Computed values

bulk GaP (F-43m) in which 3.12% of the gallium sites are occupied by beryllium (impurity density 7.7×10²⁰ cm⁻³) (periodic charge-neutral doping, pristine r2SCAN lattice constants, SOC not included) was studied in r²SCAN (remark: not checked against measurements), where its Fermi level below the valence band edge (undoped host with as many holes in rigid bands) equals 0.216 eV and its density of states at the Fermi level (undoped host with as many holes in rigid bands) equals 5.5e+21 per eV per cm³.
Ge (Fd-3m) with Zn on 3.12% of the Ge sites (1.4×10²¹ cm⁻³) (periodic array of neutral dopants, at the undoped r2SCAN lattice, no spin-orbit coupling, conduction band edge taken at L) was studied in HSE06 on r2SCAN geometries (remark: not checked against measurements), where its Fermi level below the valence band edge (undoped host with as many holes in jellium) equals 0.741 eV.
Within LAK on r2SCAN+rVV10 geometries, Cd-doped γ-InSe (space group R3m), 3.12% Cd on the In sublattice, 5.3×10²⁰ cm⁻³ (bulk layered host, neutral dopants in periodic supercell geometry at the site neighboring 3 Se and 1 In (bottom half of the layer in z), lattice held at undoped r2SCAN+rVV10 values, site sym. 3m, w/o SOC) (remark: not checked against measurements; another form is close in energy, and other methods may prefer it) is found to have a Fermi level below the valence band edge (undoped host with as many holes in jellium) of 0.309 eV.
Within r²SCAN, bulk SiGe (F-43m) in which 3.12% of the silicon sites are occupied by beryllium (impurity density 7.3×10²⁰ cm⁻³) (chemically ordered alloy, periodic neutral impurities, r2SCAN lattice of the undoped host, spin-orbit coupling neglected) (remark: not checked against measurements) is found to have a Fermi level below the valence band edge of 0.424 eV and a Fermi level below the conduction band edge of 1.116 eV.
bulk BAs (F-43m) in which 1.56% of the boron sites are occupied by beryllium (impurity density 5.7×10²⁰ cm⁻³) (periodic charge-neutral doping, pristine r2SCAN lattice constants, SOC not included) was studied in HSE06 on r2SCAN geometries (remark: not checked against measurements), where its Fermi level below the valence band edge equals 0.247 eV and its Fermi level below the conduction band edge equals 2.000 eV.
Within r²SCAN, bulk BAs (F-43m) in which 1.56% of the arsenic sites are occupied by carbon (impurity density 5.7×10²⁰ cm⁻³) (periodic charge-neutral doping, pristine r2SCAN lattice constants, SOC not included) (remark: not checked against measurements) is found to have a Fermi level below the valence band edge (undoped host with as many holes in jellium) of 0.252 eV.
Within r²SCAN, InAlP$_{2}$ in the P-4m2 structure with 12.5% Zn occupancy of the Al sublattice (1.4×10²¹ cm⁻³) (chemically ordered alloy, periodic neutral impurities, r2SCAN lattice of the undoped host, spin-orbit coupling neglected) (remark: not checked against measurements) is found to have a Fermi level below the valence band edge (undoped host with as many holes in jellium) of 0.293 eV.
AlAs (F-43m) with Mg on 3.12% of the Al sites (6.8×10²⁰ cm⁻³) (periodic array of neutral dopants, at the undoped r2SCAN lattice, no spin-orbit coupling) was studied in LAK on r2SCAN geometries (remark: not checked against measurements), where its Fermi level below the valence band edge (undoped host with as many holes in rigid bands) equals 0.146 eV and its density of states at the Fermi level (undoped host with as many holes in rigid bands) equals 6.9e+21 per eV per cm³.